First-principles data

Crystal & Space group & Case & Method & Result \\
\hline
monoclinic Sr$_{15}$AgCu$_8$O$_{24}$ & C2, no. 5 & - & r2SCAN+U & net magnetic moment μ 0.00 Bohr magnetons per atom \\
D03 Fe$_3$Ga & - & (110) slab & r2SCAN & H adsorption energy (r2SCAN) -0.80 eV; S adsorption energy (r2SCAN) -2.58 eV; r²SCAN adsorption energy difference ΔE_H* − ΔE_S* 1.78 eV \\
tetragonal B$_2$CS & I$\bar{4}$2d, no. 122 & - & G0W0 from r2SCAN & minimum vertical band gap from one-shot GW with spin-orbit coupling 2.50 eV; theoretical G₀W₀+SOC gap difference E$_g$(direct) − E$_g$(fundamental) 0.00 eV \\
tetragonal Zr$_4$AgIn$_3$ & I4/mmm, no. 139 & - & r2SCAN & surface energy of the most stable facet and termination 1.31 J/m2; electron work function for the energetically most favorable surface orientation and termination 4.10 eV \\
orthorhombic LaGaO$_3$ & - & - & HSE06 & min[E$_{CB2}$(k) − E$_{CB1}$(k)] for k near the CBM (HSE06, up to 5 eV) 0.69 eV \\
Co4Pd3 & I4/mmm & - & r2SCAN & largest site-resolved magnetic moment 2.09 μ_B; spontaneous magnetization 1.14 T; magnitude of the spin polarisation P at the Fermi energy 62 %; energy by which FM order is favored over the best competing order 10 meV per magnetic atom \\
monoclinic Ni$_3$RuSi$_4$ & Pm, no. 6 & - & r2SCAN & theoretical density 6.57 g/cm3; signed distance to the hull of all other phases (positive above) 6 meV/atom; E$_{coh}$ 5.38 eV atom⁻¹; DOS at the Fermi level 0.20 per eV per atom \\
hexagonal TiFeP & P$\bar{6}$2m, no. 189 & - & r2SCAN & largest site-resolved magnetic moment 1.93 μ_B; spontaneous magnetization 0.00 T; magnitude of the spin polarisation P at the Fermi energy 0.00 %; energy by which FM order is favored over the best competing order -55 meV per magnetic atom \\
tetragonal Ga$_2$SiSe & I$\bar{4}$2d, no. 122 & (110) slab & r2SCAN+rVV10 & ionization energy 5.22 eV \\
cubic Nb$_3$Sn & - & (111) slab & r2SCAN+rVV10 & WF 4.01 eV \\
antifluorite Na$_2$O & - & (111) slab & r2SCAN+rVV10 & surface energy σ 0.49 J/m2 \\
triclinic Bi$_{15}$AlO$_{24}$ & P1, no. 1 & (10$\bar{1}$) slab & r2SCAN & surface energy σ 0.22 J/m2 \\